VUSrO6 [P312] was studied in r²SCAN+U, where its formation energy per atom equals -3.04 eV atom⁻¹. Within r2SCAN meta-GGA, CuBaNaF6 [P312] is found to have a formation energy per atom of -2.84 eV atom⁻¹. Within r²SCAN+U+rVV10, TiIn2NaBr6 [P-1] is found to have a formation energy per atom of -1.21 eV atom⁻¹. Within r2SCAN meta-GGA, hexagonal Li3Sb [P63/mmc] is found to have a formation energy per atom of -0.74 eV atom⁻¹. Within r2SCAN meta-GGA, MgGa2F6 [C2/c] is found to have a formation energy per atom of -2.90 eV atom⁻¹. Within r2SCAN meta-GGA, CoMoHf2 [P4/mmm] is found to have a formation energy per atom of -0.18 eV atom⁻¹. Within r2SCAN meta-GGA, RhPd5In2 [Pbam] is found to have a formation energy per atom of -0.39 eV atom⁻¹. Ga2Pd3Ba [P6/mmm] was studied in r2SCAN meta-GGA, where its formation energy per atom equals -0.77 eV atom⁻¹. Within r2SCAN meta-GGA, IrCaO3 [R-3c] is found to have a formation energy per atom of -1.82 eV atom⁻¹. Within r2SCAN meta-GGA, ordered FeRu2Ga0.5Al0.5 [P4/mmm] is found to have a formation energy per atom of -0.31 eV atom⁻¹. C7H4BClF3KO [P21/c] was studied in r²SCAN+rVV10, where its formation energy per atom equals -0.93 eV atom⁻¹. Within r2SCAN meta-GGA, PtHf2P [P21/m] is found to have a formation energy per atom of -1.22 eV atom⁻¹. Within r2SCAN meta-GGA, ZnZr2Ge2 [C2/m] is found to have a formation energy per atom of -0.67 eV atom⁻¹. Sn2PtSr [Immm] was studied in r2SCAN meta-GGA, where its formation energy per atom equals -0.80 eV atom⁻¹. ZnMg12Ca16 [Cm] was studied in r2SCAN meta-GGA, where its formation energy per atom equals -0.04 eV atom⁻¹. PbRhAcO [P4/nmm] was studied in r2SCAN meta-GGA, where its formation energy per atom equals -1.78 eV atom⁻¹. Within r2SCAN meta-GGA, Cu2Mg2La [C2/m] is found to have a formation energy per atom of -0.15 eV atom⁻¹. Within r2SCAN meta-GGA, Hg2F5 [P-1] is found to have a formation energy per atom of -1.41 eV atom⁻¹. C4H3FN2O2 [P21/c] was studied in r²SCAN+rVV10, where its formation energy per atom equals -0.60 eV atom⁻¹. Within r2SCAN meta-GGA, paulmooreite (Pb2As2O5) is found to have a formation energy per atom of -1.35 eV atom⁻¹. InRh2U2 [P4/mbm] was studied in r2SCAN meta-GGA, where its formation energy per atom equals -0.57 eV atom⁻¹. RhNi4Ca2Sb3 [P-4m2] was studied in r2SCAN meta-GGA, where its formation energy per atom equals -0.48 eV atom⁻¹. La2ZnSi2 [P4/mbm] was studied in r2SCAN meta-GGA, where its formation energy per atom equals -0.63 eV atom⁻¹. Within r2SCAN meta-GGA, Cu3LaSr2O6 [P4/mmm] is found to have a formation energy per atom of -2.10 eV atom⁻¹. Pt4Si [P4/nmm] was studied in r2SCAN meta-GGA, where its formation energy per atom equals -0.48 eV atom⁻¹. Within r2SCAN meta-GGA, Rh6SrSi3As [P-6m2] is found to have a formation energy per atom of -0.81 eV atom⁻¹. AuZr4GeC2 [P-6m2] was studied in r2SCAN meta-GGA, where its formation energy per atom equals -0.84 eV atom⁻¹. Within r²SCAN+rVV10, YErCBr2 [P3m1] is found to have a formation energy per atom of -1.57 eV atom⁻¹. In4Au3MgSr2 [P-4m2] was studied in r2SCAN meta-GGA, where its formation energy per atom equals -0.57 eV atom⁻¹. IrLa2Si3 [P6/mmm] was studied in r2SCAN meta-GGA, where its formation energy per atom equals -0.99 eV atom⁻¹. Within r2SCAN meta-GGA, SrIrGe2 [Cmcm] is found to have a formation energy per atom of -0.60 eV atom⁻¹. YbBa2SeO6 [Fm-3m] was studied in r2SCAN meta-GGA, where its formation energy per atom equals -2.41 eV atom⁻¹.